Calculated properties

hydroxylated monoclinic HfO2(-111), with 2.3 terminal OH and 2.3 bridging OH per nm², C atom (bonded to 3 H and O; C-O 1.43 Å; one of 3 alike) of intact adsorbed Ti(OMe)4, coverage 0.76 per nm²; PBEsol ΔSCF on r2SCAN+rVV10 geometries (remark: not checked against measurements; a bond of the surface opens); core-level C 1s binding-energy shift (relative to C bonded to 3 H and O in gaseous Ti(OMe)4) -0.18 eV
shorted FeCAP made of (001)-oriented Pca21 Hf0.5Zr0.5O2 and Mo(110) electrodes, 8 cation planes thick, ordered alloy, bcc Mo strained to fit the film, abrupt single-domain model, polarization counted from cubic fluorite, with Nb in place of the metal of the electrode's first plane at its top interface, polarized away from the top interface, planes counted from the interface that the polarization points away from; r2SCAN+rVV10 (remark: not checked against measurements); DOS(EF) of cation plane 1 0.16 per eV per cation; DOS(EF) of cation plane 2 0.0078 per eV per cation; DOS(EF) of cation plane 3 0.00085 per eV per cation; DOS(EF) of cation plane 4 7.6e-05 per eV per cation; DOS(EF) of cation plane 5 5.4e-05 per eV per cation; DOS(EF) of cation plane 6 0.00071 per eV per cation
(101)-oriented alpha-cristobalite SiO2 with 4.9 Q3 Si-OH surface sites per nm², band of the O-H stretch of OH bonded to Ta (one mode per cell) at the reacting site after the step Ta-O-H* + HfCl4 → Ta-O-HfCl3* + HCl (earlier: TaCl5 binds at O-H and loses Cl as HCl, then H2O replaces the grafted group's Cl with OH, releasing HCl (four times)), 1.6 nm² cell; PBEsol (remark: not checked against measurements; the product may have lower forms; rough, from few k-points); IR band intensity per simulation cell (sum over both field directions parallel to the surface) 270 km/mol
Se-substituted N dangling bond with two Si back-bonds near the Si3N4/polar Al0.25Ga0.75N interfaces, 3.3 Å into the amorphous Si3N4 from interface 1, the metal face, (0001), of Al0.25Ga0.75N against Si3N4; HISS (remark: one site in one model; a metastable level in HSE06; includes a wider rearrangement of the stack; the same calculation in HSE06 missed its lab check); defect transition level (0/-1) above EV of Al0.25Ga0.75N 4.45 eV; defect transition level (-1/-2) above EV of Al0.25Ga0.75N 4.23 eV
wurtzite ZnO, As incorporated on the O sublattice, net spin 1 μB at charge +4 and 0 μB at charge +3; HSE06 (remark: it has rearranged away from the named sites; one charge is never the lowest (negative U); the same atoms are lower as another defect; an unsure charge correction; such values missed their lab check); emission FWHM at 0 K for electron capture in charge state +4 0.42 eV
protolytic elimination of HF from Ir(NH2)F5 + NH3 to form Ir(NH2)2F4 in the gas phase; CCSD(T)//ωB97X-D3(BJ) (remark: the same calculation in ωB97M-V missed its lab check on transition metals' reaction enthalpies; strong spin-orbit coupling is left out); ΔH of reaction at 298 K -83.9 kJ mol⁻¹
an O vacancy with added F near the interface of SiO2 on relaxed Si0.5Ge0.5(001), 0.0 Å into the amorphous SiO2 from interface 1; r2SCAN (remark: one site in one model; its depth differs with its charge; the same calculation in HSE06 missed its lab check); defect transition level (+1/-1) above EV of Si0.5Ge0.5 0.28 eV
(111) SrF2 surface, ligand transfer F* + Hacac → acac* + HF, which hands acac to a top Sr atom (originally bonded to 7 F), 1.29 nm² cell; HSE06-D3(BJ)//r2SCAN+rVV10 (remark: not checked against measurements); adsorption energy of the unreacted molecule (negative = exothermic) -0.93 eV; reaction energy from the separated reactants to the separated products 0.32 eV; energy of the adsorbed products relative to the separated reactants, before desorption -0.11 eV; energy of the desorbed gaseous product relative to its adsorbed state 0.43 eV
cubic SrTiO3 (Pm-3m) with Hf on 3.7% of the Ti sites (6.2×10²⁰ cm⁻³), periodic array of neutral dopants, at the undoped r2SCAN lattice, no spin-orbit coupling; r2SCAN (remark: not checked against measurements; forms that distort the whole host were lower); ratio of free-carrier concentration in the host bands to dopant concentration 0.00
β-Si3N4(0001) surface terminated with 6.0 NH2 and 6.0 NH per nm², band of the Si-N stretch of NH bonded to Hf and Si (one mode per cell) at the reacting site after the step N-Hf(NH2)(NMe2)2* + NH3 → N-Hf(NH2)2(NMe2)* + HNMe2 (earlier: Hf(NMe2)4 binds at N-H and loses NMe2 as HNMe2, then NH3 replaces the grafted group's NMe2 with NH2, releasing HNMe2), 1.5 nm² cell; rev-vdW-DF2 (remark: not checked against measurements; the product may have lower forms); out-of-plane IR intensity per cell 26 km/mol
non-crystalline Ga-Zn oxide of metal composition Ga:Zn = 2:1, Zn atom (neighbours O at 1.87, 1.92 and 1.93 Å; nearest metal Ga at 3.01 Å; 2.61 Å from the defect) at an O vacancy (charge +2; the missing O was bonded to 2 Ga and 1 Zn; nearest metals Zn at 2.6 Å, Zn at 3.0 Å, Ga at 3.1 Å, Ga at 3.2 Å and Ga at 3.6 Å); r2SCAN ΔSCF (remark: not checked against measurements; a learned potential made the glass; without the cell's charged background, about 0.2 eV higher per unit of positive charge); Zn 2p binding energy relative to the average for zinc in the defect-free film 1.02 eV
hydroxylated Al2O3(0001) of the α phase, with 15.3 bridging OH groups per nm², reaction O-H* + Sn(iPr)(NMe2)3 → O-Sn(iPr)(NMe2)2* + HNMe2 (first ligand exchange), 1.37 nm² cell; RPBE//r2SCAN+rVV10 (remark: r2SCAN+rVV10 missed its lab check on barriers; includes a rearrangement after desorption; the saddle may be that of another motion); overall barrier for reaction and desorption, taken as the largest uphill energy difference from any earlier to any later state 1.85 eV
pristine GaN(10-10), ordered monolayer of the carboxylic acid C12H24O3 (R-COOH → RCOO* + H*, R = 11-hydroxyundecyl, H* on a surface anion), 3.04 molecules per nm², 1 per cell; BEEF-vdW on rev-vdW-DF2 geometries (remark: not checked against measurements); average reaction energy per adsorbate (uncoated surface and gas as reference, negative = favourable) -3.99 eV
Mg/Ti co-substituted Al0.75Sc0.25N in the layered hexagonal phase, kept flat, with cation-site fractions of 8.33% and 8.33%, respectively, stress-free, one quasi-random Al28Sc12Ti4Mg4N48 cell; r2SCAN+rVV10 (remark: not checked against measurements); cell length a 3.430 Å; unit-cell dimension along the c axis 4.280 Å
Hf2Si2O5N2 with an amorphous structure, reaction Hf-O + HBr → Hf-Br + H-O of one molecule with one Hf-O bond, at one 2.09 Å bond picked as typical, with the attacked Hf bonded to 5 O and 2 N, and the leaving O to 3 Hf at angles of 99° and 132° to the bond; PBE0-D3(BJ) on r2SCAN+rVV10 geometries (remark: the same calculation in r2SCAN+rVV10 missed its lab check on reaction energies; a learned potential made the glass; other bonds change too; the search is unsure in glasses with a metal; the molecule splits at another bond first; the attacked bond doesn't fully break); energy of the product minus that of the free molecule plus the empty glass 1.46 eV
hexagonal La2O3 in P-3m1, Ge on La's site next to Si on La's site, charge -1, spin 1/2, about C1 symmetry; r2SCAN on HSE06 geometries (remark: this charge is never the stable one); integrated spin density summed over all Ge sites 0.50 electrons; integrated spin density summed over all La sites 0.18 electrons; integrated spin density summed over all O sites 0.31 electrons; integrated spin density summed over all Si sites 0.00 electrons
monoclinic ZrO2 in P2_1/c, No. 14, Cd incorporated on the Zr sublattice, net spin 0 μB at charge 0 and 1 μB at charge -1; r2SCAN (remark: one charge is never the lowest (negative U); this method missed its lab check); acceptor level (0/−1) above Ev 0.66 eV; acceptor level (0/−1) below Ec 3.49 eV
non-crystalline In-Ga oxide of metal composition In:Ga = 2:1, O atom (bonded to 1 In and 3 Ga; 2.87 Å from the defect) at an O vacancy (charge 0; the missing O was bonded to 1 In and 2 Ga; nearest metals Ga at 1.7 Å, Ga at 2.0 Å, In at 2.4 Å, In at 2.9 Å and Ga at 3.7 Å); LAK on r2SCAN geometries (remark: such values missed their lab check; a learned potential made the glass; it may ionize in a larger cell); ¹⁷O QCC (C_Q) 2.11 MHz
diffusion of the Si vacancy along the coincidence interface of tetragonal MoSi2(110) with N-terminated TiN(111), matched at 4:9 surface cells, rotated by 0.1°, TiN strained by 0.9% and 0.6%; RPBE (remark: the same calculation in r2SCAN missed its lab check; an idealized interface); migration barrier in the easiest direction minus the bulk's, plus the segregation energy -0.58 eV
a-In–Ga–Zn–O with cation ratio In:Ga:Zn = 2:1:1, O atom (bonded to 3 In and 1 Zn at 1.96 to 2.23 Å), defect-free, quenched sample 8; r2SCAN with semicore states (remark: such values missed their lab check; a learned potential made the glass); ¹⁷O QCC (C_Q) -2.32 MHz
shorted FeCAP made of (111)-oriented Pca21 ZrO2 and Ru(0001) electrodes, 6 cation planes thick, hcp Ru strained to fit the film, abrupt single-domain model, polarization counted from cubic fluorite, with 1/2 O removed for each outermost cation at its top interface, polarized away from the top interface; r2SCAN+rVV10 (remark: not checked against measurements); electric field across the film thickness (negative when opposing the polarisation) 2.7 MV/cm
Hf0.5Zr0.5O2 on Si(001) with an interfacial SiO2 layer, Si atom (bonded to 3 O at 1.66 to 1.69 Å and 1 Zr at 3.09 Å; 1.4 Å from the defect's centre; 0.2 Å into the amorphous SiO2 from the SiO2/Hf0.5Zr0.5O2 interface nearest the channel's lower face) at an O vacancy (charge 0; 0.9 Å into the amorphous Hf0.5Zr0.5O2 from the SiO2/Hf0.5Zr0.5O2 interface nearest the channel's lower face) in a stack; HSE06 ΔSCF (remark: atoms' shifts narrowly missed their lab check; one small model of the interface; the frozen core made Si's shifts 12% too large in test molecules; includes this model's interface dipole); binding-energy shift of the Si 2p photoemission line from its mean position in the defect-free Si interior 2.27 eV
cubic Mo in Im-3m, No. 229, substitutional-interstitial Mn-C pair (Mn on the Mo site), 108-site supercell, 1.85 Å apart, sharing 4 host neighbours, C beside 5 Mo; RPBE on rescaled r2SCAN geometries (remark: not checked against measurements; the functionals find different magnetic states; the interaction reaches far, so further shells and periodic images may matter); binding energy Eb (positive values indicate an attractive interaction) 0.790 eV
non-crystalline In-Zn oxide of metal composition In:Zn = 1:3, O atom (neighbours Zn at 1.97 Å (which has 4 O), Zn at 2.00 Å (4 O), Zn at 2.03 Å (4 O), Zn at 2.15 Å (4 O); 2.53 Å from the defect) at an O vacancy (charge +2; the missing O was bonded to 4 Zn; nearest metals Zn at 2.2 Å, Zn at 2.4 Å, Zn at 2.5 Å, Zn at 2.8 Å and Zn at 3.5 Å); LAK on r2SCAN geometries (remark: such values missed their lab check; a learned potential made the glass); ¹⁷O QCC (C_Q) -1.96 MHz; quadrupole asymmetry parameter η 0.67
Si2H6 on the Ni-terminated (100) surface of δ-Ni2Si (axes b < a < c) bearing 2.9 CH2CHCH2 species per nm², 1.05 nm² cell; RPBE//rev-vdW-DF2 (remark: the same calculation in rev-vdW-DF2 missed its lab check on clean surfaces; the layer rearranges into a higher form than its reference, and a lower one may exist; it may split as it lands); adsorption energy E_ads (negative = bound) -0.55 eV; weakening of adsorption relative to the clean surface (positive if weaker) 1.51 eV
Co(C6H6NO6)(H2O)2⁻ (aq), octahedral, quartet, ligand bound by 1 amine N and 3 carboxyl O; ligand, in any protonation state: nitrilotriacetate; B3LYP-D4/C-PCM with 12 explicit outer waters; average Co–O(carboxyl) bond length 2.092 Å; average Co–N(amine) bond length 2.200 Å; mean Co–O(water) bond distance 2.147 Å; count of donated hydrogen bonds to outer-sphere water 4; no. of H-bonds accepted from outer H₂O 8
reaction 11/8 Mo5Si3(s) + MoOCl4(g) → 21/8 Mo3Si(s) + 1/2 SiO2(s) + SiCl4(g); r2SCAN+rVV10//rev-vdW-DF2 (remark: this method missed its lab check, putting depositions too far uphill); reaction energy from total electronic energies -3.61 eV; reaction free energy at 200 °C with each gas at 1 bar -3.37 eV; reaction free energy at 300 °C with each gas at 1 bar -3.33 eV; reaction free energy at 400 °C with each gas at 1 bar -3.28 eV
wz-GaN:Zn,W with 6.25% Zn and 2.08% W as percentages of all cation sites, stress-free, one quasi-random Ga44Zn3WN48 cell, lowest unconstrained path found for polarization reversal in 48 formula units; r2SCAN+rVV10 (remark: not checked against measurements); ferroelectric switching barrier 110.1 meV per formula unit
amorphous HfO2 on monolayer WSe2, O vacancy with added F (charge +1; 0.5 Å into the amorphous HfO2 from the interface; nearest its centre are F at 0.0 Å, Hf at 1.9 Å and O at 2.6 Å) in a stack; PBEsol on HSE06+D3(BJ) geometries (remark: atoms' shifts narrowly missed their lab check; one small model of the interface; includes a wider rearrangement of the stack; atoms move off their sites); defect-induced Hf 4f BE shift in the initial-state approximation (one atom, 1.9 Å from the defect center) -0.28 eV; defect-induced O 1s BE shift in the initial-state approximation (one atom, 2.6 Å from the defect center) 0.42 eV; defect-induced Se 3d BE shift in the initial-state approximation (one atom, 2.7 Å from the defect center) -0.18 eV; initial-state ΔBE(O 1s) due to the defect (avg. of 2 atoms, 2.9 Å from defect center) 0.05 eV; defect-induced Se 3d BE shift in the initial-state approximation (one atom, 2.9 Å from the defect center) -0.12 eV; defect-induced Se 3d BE shift in the initial-state approximation (one atom, 3.2 Å from the defect center) -0.25 eV
an N vacancy near the interface of SiO2 on the polar faces of Al0.25Ga0.75N, 3.2 Å into the Al0.25Ga0.75N from interface 2, the N face, (000-1), of Al0.25Ga0.75N against SiO2, at a site bonded to 2 Al + 2 Ga; HISS (remark: one site in one model; includes a wider rearrangement of the stack; not converged with the cell's size; the same calculation in HSE06 missed its lab check); effective correlation energy U for defect charge q = +2 0.12 eV; effective correlation energy U for defect charge q = +1 2.35 eV; effective correlation energy U for defect charge q = 0 0.17 eV
protolytic elimination of CH3OH from Ta(CH3O)3(NH2)2 + NH3 to form Ta(CH3O)2(NH2)3 in the gas phase; ωB97X-D3(BJ); distance between the newly bonded Ta and N atoms in the first product 2.00 Å; first-product Mayer bond order for the newly created Ta–N bond 1.13; Hirshfeld stockholder charge on the first product's tantalum atom 0.76 e; H-O distance (new bond, second product) 0.96 Å; Mayer bond order of the second product's new hydrogen–oxygen bond 0.98
cubic OsAl in Pm-3m, No. 221, freestanding 4.03-nm-thick (110)-oriented thin film, 19 atomic layers, 300 K, current along [001]; PBEsol on rescaled r2SCAN geometries (remark: not checked against measurements); width-normalised Sharvin conductance GSh/W 61.2 G₀/nm; specific ballistic conductance Gb/A 1.18 ×10¹⁵ S/m²; ballistic conductance per unit area relative to bulk 0.931; bulk-normalized conductivity (CRTA, same τ as bulk) 0.797